{"formula": "monoclinic Mn8Nb3Sc", "sg": "Cm", "xc": "DFT (r2SCAN)", "elastic constant (C11) [GPa]": 212, "elastic constant (C12) [GPa]": 18.5, "elastic constant (C13) [GPa]": 46.8, "elastic constant (C22) [GPa]": 230, "elastic constant (C23) [GPa]": 21.0, "elastic constant (C33) [GPa]": 226}
{"formula": "monoclinic C4H8Br2N4", "sg": "P21/c", "xc": "r²SCAN+rVV10", "nearest neighbours (H–N) [Å]": 1.03, "nearest neighbours (C–H) [Å]": 1.08, "nearest neighbours (C–N) [Å]": 1.31, "nearest neighbours (C–Br) [Å]": 1.97, "nearest neighbours (H–Br) [Å]": 2.35}
{"formula": "rhombohedral CeNa3Sb3Se8", "sg": "R-3m", "xc": "r²SCAN+rVV10", "field gradient Vzz (Na) [×10²¹ V/m²]": -0.153, "field gradient's asymmetry (Na)": 0.30, "quadrupole coupling size (Na) [MHz]": 0.384, "highest NQR line (Na) [MHz]": 0.195, "field gradient Vzz (Sb) [×10²¹ V/m²]": -2.02, "field gradient's asymmetry (Sb)": 0.41}
{"formula": "monoclinic BaF2MnO4P", "sg": "P21/c", "xc": "r²SCAN+U", "bulk modulus [GPa]": 76}
{"formula": "La2YGa4", "sg": "Immm", "xc": "DFT (r2SCAN)", "magnetic moment [μB per atom]": 0.13}
{"formula": "Ag4Br5Cl2", "sg": "P-1", "xc": "r²SCAN+rVV10", "mean Bader basin volume (Ag) [Å³]": 19.0, "mean Bader basin volume (Br) [Å³]": 34.6, "mean Bader basin volume (Cl) [Å³]": 22.6}
{"formula": "monoclinic C8H5F3OS", "sg": "P21/c", "xc": "r²SCAN+rVV10", "electrons per atom (filled shells, S 3p)": 3.9, "band centre from the valence band top (filled shells, S 3p) [eV]": -2.49, "electrons per atom (filled shells, F 2p)": 5.1, "band centre from the valence band top (filled shells, F 2p) [eV]": -5.80}
{"formula": "monoclinic C15H14BrNO", "sg": "C2", "xc": "r²SCAN+rVV10", "quadrupole coupling size (N) [MHz]": 3.67, "highest NQR line (N) [MHz]": 2.89, "field gradient Vzz (Br) [×10²¹ V/m²]": 74.9, "field gradient's asymmetry (Br)": 0.09, "quadrupole coupling size (Br) [MHz]": 559, "highest NQR line (Br) [MHz]": 280}